Simulation summary

r2SCAN predicts that the PbMn2O6 (11-20) surface in P-31m (9.8 Å film) (remark: not the ground state) has a conduction band minimum below the vacuum level of 6.4 eV.

PET-OMat-S+D3(BJ) (machine-learned potential) predicts that AlB2PAs2 in Imm2 has a cell volume per atom of 16 Å³/atom.

LDA gives a Ge_C center in RbCuC2 in P4_2/mmc (1 in 16) (remark: doubtful: it includes the strain energy of another functional's geometry) a substitutional energy of 1.8 eV.

HSE12s+SOC predicts that the (001) facet of Nb (niobium) in Cccm (14.4 Å film) has an electronic DOS in a window of about ±0.2 eV centered on the Fermi energy of 1.011 states/eV per atom.

PET-MAD-S 1.6 (machine-learned potential) gives Ga substituting for Sn in SnGe2Si5 in Amm2 (1 in 4) a substitutional energy of -0.5 eV.

HSE06 predicts that the AgCuAl2Te4 (100) surface in I-42m (15.2 Å film) has a conduction band minimum below the vacuum level of 4.3 eV.

HSE06 predicts that the (100) surface of Au4InSnSb2 in I4/mmm (8.5 Å film) has a calculated VBM–CBM gap of 0.0 eV.

r2SCAN gives the CdZn4S3Te2 (010) surface in Imm2 (6.1 Å film) a mean nearest-neighbour (NN) spacing of 2.397 angstrom, a slab thickness d between the centres of the outermost atoms of 4.769 angstrom and a shortest interatomic distance of 2.287 angstrom.